DFT results

With PET-OMat-S (machine-learned potential), we obtain for a neutral Se self-interstitial in Sc$_2$Se$_3$ (C2/c) (30-atom cell, Se-rich) a formation energy E$_f$ of 1.2 eV.

Calculations on a neutral strontium-site vacancy (site 2 of 2) in Sr4AuN2I (R-3m) (32-atom simulation cell, with respect to the elemental phases) with DFT (LDA) (remark: doubtful: it includes the strain energy of another functional's geometry) yield a formation energy E$_f$ of 5.1 eV.

With DFT-PBEsol, we obtain for a neutral Mo-on-Ru antisite (8-fold site) in Mo$_2$Ru$_4$CuAl (R$\bar{3}$m) (32-atom cell, from the pure elements) a formation energy E$_f$ of 0.7 eV.

With DFT-PBEsol, we obtain for a neutral Zr-on-Mg antisite (site 4 of 5) in CaMg$_{14}$Zr (P4/mmm) (32-atom cell, from the pure elements) a formation energy E$_f$ of 0.3 eV.

With DFT-r2SCAN, we obtain for a neutral N vacancy (next to 6 In) in YIn$_3$N$_4$ (Pm$\bar{3}$m) (32-atom cell, from the pure elements) a formation energy E$_f$ of 1.9 eV.

With DFT-HSE06, we obtain for a neutral Ta vacancy (next to 3 Mo, 4 Si and 8 Ta) in Ta3MoSi2 (Fmm2) (36-atom cell, from the pure elements) (remark: doubtful: it includes the strain energy of another functional's geometry) a formation energy E$_f$ of 3.7 eV.

Calculations on a neutral Sn-on-Au antisite (11-fold site) in Ca2Au3Sn2 (C2/m) (42-atom cell, from the pure elements) with DFT-HSE06 (remark: doubtful: it includes the strain energy of another functional's geometry) yield a formation energy E$_f$ of 1.0 eV.

With PBEsol+D3(BJ), we obtain for a neutral Cu interstitial in Cd3Zn5S5Se3 (Cm) (32-atom cell, from the pure elements) (remark: doubtful: it includes the strain energy of another functional's geometry) a formation energy E$_f$ of 2.2 eV.

With DFT-PBEsol, we obtain for a neutral Hf vacancy in HfZr$_2$MoC$_4$ (R3m) (32-atom cell, from the pure elements) a formation energy E$_f$ of 8.1 eV.

Calculations on neutral interstitial H in WPt$_6$Ni (P4/mmm) (32-atom cell, from the pure elements) with MACE-MPA-0 (machine-learned potential) yield a formation energy E$_f$ of 0.4 eV.

Calculations on a neutral Ca interstitial in Ca3FeN3 (P63/m) (28-atom cell, from the pure elements) with DFT (LDA) (remark: doubtful: it includes the strain energy of another functional's geometry) yield a formation energy E$_f$ of 1.3 eV.

With DFT (LDA), we obtain for a neutral Ti-on-W antisite in TiNbWAl (F$\bar{4}$3m) (32-atom cell, from the pure elements) (remark: doubtful: it includes the strain energy of another functional's geometry) a formation energy E$_f$ of 0.3 eV.

With DFT-r2SCAN, we obtain for neutral interstitial B in Co$_3$Pd (P4/mmm) (32-atom cell, Pd-rich) a formation energy E$_f$ of 0.7 eV.

With r²SCAN+rVV10, we obtain for a neutral Fe vacancy (site 4 of 4) in Sc3TiFe8 (R3m) (36-atom cell, from the pure elements) (remark: doubtful: it includes the strain energy of another functional's geometry) a formation energy E$_f$ of 2.9 eV.

With DFT-PBEsol, we obtain for a neutral Se-on-Pb antisite (site 2 of 7) in Pb$_7$Se$_4$Te$_3$ (Cm) (42-atom cell, from the pure elements) a formation energy E$_f$ of 2.2 eV.

With r²SCAN+D3(BJ), we obtain for neutral interstitial N in WRh$_3$ (C2/m) (32-atom cell, Rh-rich) a formation energy E$_f$ of 1.1 eV.

With PET-MAD-S 1.6 (machine-learned potential), we obtain for a neutral Mo vacancy (next to 2 Mo, 4 Nb and 2 Ta) in TaNb$_2$Mo$_5$ (I4/mmm) (32-atom cell, from the pure elements) a formation energy E$_f$ of 2.6 eV.

With DFT-r2SCAN, we obtain for a neutral La-on-Zn antisite (site 1 of 3) in La$_2$Ag$_3$Zn$_4$In (P$\bar{4}$m2) (30-atom cell, from the pure elements) a formation energy E$_f$ of 1.0 eV.

With PET-OMat-S+D3(BJ) (machine-learned potential), we obtain for a neutral Se vacancy (site 6 of 6) in Cd$_7$Se$_6$Te (R3m) (42-atom cell, from the pure elements) a formation energy E$_f$ of 2.7 eV.

With SCAN+rVV10, we obtain for a neutral Te-on-S antisite (site 3 of 3) in Pd4Te5S3 (P3m1) (36-atom cell, from the pure elements) (remark: doubtful: it includes the strain energy of another functional's geometry) a formation energy E$_f$ of -0.6 eV.

Calculations on a neutral B vacancy in La5B2N4O2 (P-1) (26-atom cell, from the pure elements) with DFT-r2SCAN yield a formation energy E$_f$ of 3.0 eV.

With PET-OMat-S (machine-learned potential), we obtain for a neutral Cd vacancy (site 2 of 2) in Cd$_2$HgS$_3$ (P3m1) (24-atom cell, from the pure elements) a formation energy E$_f$ of 3.8 eV.

With DFT-PBEsol, we obtain for a neutral Nb vacancy in Ta$_5$NbN$_3$ (R3) (36-atom cell, from the pure elements) a formation energy E$_f$ of 2.5 eV.

Calculations on a neutral Ti vacancy (15-fold site) in Ti$_{10}$VSb$_5$ (C2) (32-atom cell, from the pure elements) with DFT-PBEsol yield a formation energy E$_f$ of 2.0 eV.